Computed values

* CoNiSi2 (P4mm): PET-OMat-S (machine-learned potential) E_form -0.45 eV/atom
* L10 FePd (P4/mmm): r2SCAN E_form -0.12 eV/atom
* NO₂YZr (Pmma): PBE (remark: doubtful: it includes the strain energy of another functional's geometry) E_form -2.63 eV/atom
* Cu₂Rh (P3̄m1): r²SCAN+rVV10 (remark: doubtful: it includes the strain energy of another functional's geometry) E_form 0.04 eV/atom
* As₂B₃GaN₂ (Pmm2): rev-vdW-DF2 E_form 0.16 eV/atom
* CrMo₂N₃ (P6̄m2): PBE (remark: doubtful: it includes the strain energy of another functional's geometry) E_form -0.35 eV/atom
* HfSnO4 (Cmmm): PBE E_form -2.59 eV/atom
* KLaO₆SrTe (F4̄3m): PBE E_form -1.92 eV/atom
* Ga₂O₄Pb (Ama2): MS2 (remark: doubtful: it includes the strain energy of another functional's geometry) E_form -1.56 eV/atom
* HgS₃SeZn₃ (P3m1): PBE E_form -0.58 eV/atom
* Se₄SnTi (Imma): r2SCAN (remark: doubtful: it includes the strain energy of another functional's geometry) E_form -0.79 eV/atom
* AlBiGaSb (Pmm2): PBE E_form -0.05 eV/atom
* GaAl5N3P3 (Cm): PBEsol E_form -0.68 eV/atom
* cubic lead hafnate, started as Pmmm: LDA E_form -2.89 eV/atom
* ZrWSiN (R3m): PET-OMat-S (machine-learned potential) E_form -0.44 eV/atom
* Co₃IrRh₂ (Cm): PBEsol E_form 0.05 eV/atom